DFT results

| Crystal | Symmetry | System | Theory | Remark | Result |
|---|---|---|---|---|---|
| Ta2WRu | No. 123 | substitutional titanium on the tantalum site, 1 out of 16 | PBEsol | - | DOS near EF (about ±0.4 eV) 0.528 states/eV per atom |
| Ca3Ga8 | No. 71 | substitutional zinc on the gallium site (site 2 of 4), x_Zn = 6.25% | revPBE+D3(BJ) | - | DOS near EF (about ±0.4 eV) 0.358 states/eV per atom |
| cubic Laves phase MgZn2 | - | neutral antisite zinc on the magnesium sublattice, 24 atoms per supercell | r²SCAN | - | DOS near EF (about ±0.4 eV) 0.253 states/eV per atom |
| TaWS4 | No. 187 | - | optB86b-vdW | - | DOS near EF (about ±0.4 eV) 0.332 states/eV per atom |
| Zr3CN | No. 161 | neutral missing nitrogen atom, 30 atoms per supercell | LDA | - | DOS near EF (about ±0.4 eV) 0.638 states/eV per atom |
| MoVS2Se2 | P-6m2 | neutral Mo-on-V antisite, 24-atom cell | r²SCAN | doubtful | DOS near EF (about ±0.4 eV) 0.289 states/eV per atom; spin polarization near the Fermi level -29.19 % |
| Ta2NbN3 | No. 190 | substitutional vanadium on the tantalum site (6-fold site), x_V = 25% | LDA | - | DOS near EF (about ±0.4 eV) 0.163 states/eV per atom |
| WTiS2Te2 | No. 187 | substitutional chlorine on the tellurium site, x_Cl = 25% | RPBE | - | DOS near EF (about ±0.4 eV) 0.443 states/eV per atom; spin polarization near the Fermi level -9.63 %; M_tot per cell 1.011 Bohr magnetons; maximum spin magnetic moment on a single atom 0.541 Bohr magnetons |
| B2 NiGa | - | substitutional silicon on the gallium site, 1 out of 16 | PBE | - | DOS near EF (about ±0.4 eV) 0.458 states/eV per atom |
| pyrite-type PtBi2 | No. 205 | - | optB88-vdW | - | DOS near EF (about ±0.4 eV) 0.385 states/eV per atom |
| TaMoS2Se2 | No. 187 | substitutional phosphorus on the sulfur site, 1 out of 8 | LDA | - | DOS near EF (about ±0.4 eV) 0.419 states/eV per atom |
| Ru3CoAl6 | No. 156 | - | PBE | - | DOS near EF (about ±0.4 eV) 0.563 states/eV per atom |